Na3BiPu2Te6 (C2/m); r²SCAN+rVV10 shifted to the HSE06 gap; refractive index at long wavelengths 2.70; electronic permittivity 7.29; refractive index at 589 nm 2.99; birefringence at long wavelengths 0.205; birefringence at 589 nm 0.347; onset of direct absorption at 1 per μm 2.27 eV
TaP$_2$O$_7$ (Pa-3, No. 205); r²SCAN shifted to the HSE06 gap; refractive index at long wavelengths 1.89; electronic permittivity 3.57; refractive index at 589 nm 1.33; onset of direct absorption at 1 per μm 1.57 eV; calculated onset above band gap 0.05 eV; onset of direct absorption at 10 per μm 1.66 eV
Li$_3$AgZr$_2$S$_6$ (C2/m, No. 12); r²SCAN shifted to the HSE06 gap; refractive index at long wavelengths 2.64; electronic permittivity 6.99; refractive index at 589 nm 2.95; birefringence at long wavelengths 0.184; birefringence at 589 nm 0.303; onset of direct absorption at 1 per μm 1.97 eV
Rb$_2$Ca(SeO$_3$)$_2$ (R-3m, No. 166); r²SCAN shifted to the HSE06 gap; refractive index at long wavelengths 1.72; electronic permittivity 2.98; refractive index at 589 nm 1.75; birefringence at long wavelengths 0.132; birefringence at 589 nm 0.143; Abbe number 43
LiSbO$_2$ (P2$_1$/c, No. 14); r²SCAN+rVV10 shifted to the HSE06 gap; refractive index at long wavelengths 1.97; electronic permittivity 3.89; refractive index at 589 nm 2.04; birefringence at long wavelengths 0.087; birefringence at 589 nm 0.104; Abbe number 20
LiCrV(PO$_4$)$_2$(OH)$_2$ (P1, No. 1); r²SCAN+U shifted to the HSE06 gap; refractive index at long wavelengths 1.87; electronic permittivity 3.50; refractive index at 589 nm 1.95; birefringence at long wavelengths 0.116; birefringence at 589 nm 0.170; onset of direct absorption at 1 per μm 2.60 eV
Cs$_2$SnSb$_2$S$_6$ (P-3, No. 147); r²SCAN+rVV10 shifted to the HSE06 gap; refractive index at long wavelengths 2.40; electronic permittivity 5.74; refractive index at 589 nm 2.70; birefringence at long wavelengths 0.242; birefringence at 589 nm 0.497; onset of direct absorption at 1 per μm 2.14 eV
Sr2ScRuO6 (strontium scandium ruthenium oxide) (Fm-3m, #225); r²SCAN shifted to the HSE06 gap; refractive index at long wavelengths 2.32; electronic permittivity 5.36; refractive index at 589 nm 2.52; onset of direct absorption at 1 per μm 2.85 eV; calculated onset above band gap 0.95 eV; onset of direct absorption at 10 per μm 2.95 eV
Cs$_2$K$_3$NaBr$_6$ (C2/m, No. 12); r²SCAN+rVV10 shifted to the HSE06 gap; refractive index at long wavelengths 1.63; electronic permittivity 2.65; refractive index at 589 nm 1.65; birefringence at long wavelengths 0.002; birefringence at 589 nm 0.003; Abbe number 37
KPbMoF$_6$ (P-31c, No. 163); r²SCAN+U shifted to the HSE06 gap; refractive index at long wavelengths 1.60; electronic permittivity 2.57; refractive index at 589 nm 1.63; birefringence at long wavelengths 0.055; birefringence at 589 nm 0.057; Abbe number 34
Na$_2$PbHf$_3$O$_8$ (R3m, No. 160); r²SCAN shifted to the HSE06 gap + SOC; refractive index at long wavelengths 1.95; electronic permittivity 3.79; refractive index at 589 nm 1.99; birefringence at long wavelengths 0.111; birefringence at 589 nm 0.119; Abbe number 29
LuCd$_2$SbO$_6$ (R3, No. 146); r²SCAN shifted to the HSE06 gap; refractive index at long wavelengths 1.99; electronic permittivity 3.96; refractive index at 589 nm 2.03; birefringence at long wavelengths 0.041; birefringence at 589 nm 0.043; Abbe number 31
Cs$_2$NaGdI$_6$ (Fm-3m, No. 225); r²SCAN+rVV10 shifted to the HSE06 gap; refractive index at long wavelengths 1.84; electronic permittivity 3.39; refractive index at 589 nm 1.89; Abbe number 25; onset of direct absorption at 1 per μm 4.02 eV; calculated onset above band gap 0.07 eV
BaPo(BO$_3$)$_2$ (R-3, No. 148); r²SCAN shifted to the HSE06 gap + SOC; refractive index at long wavelengths 1.95; electronic permittivity 3.80; refractive index at 589 nm 2.02; birefringence at long wavelengths 0.104; birefringence at 589 nm 0.126; Abbe number 18
Na2UI6 (sodium uranium iodide) (R-3, #148); r²SCAN+rVV10 shifted to the HSE06 gap; refractive index at long wavelengths 1.95; electronic permittivity 3.82; refractive index at 589 nm 2.02; birefringence at long wavelengths 0.008; birefringence at 589 nm 0.014; onset of direct absorption at 1 per μm 2.70 eV
Lu2W3O12 (Pbcn); r²SCAN shifted to the HSE06 gap; refractive index at long wavelengths 1.72; electronic permittivity 2.97; refractive index at 589 nm 1.75; birefringence at long wavelengths 0.006; birefringence at 589 nm 0.007; Abbe number 37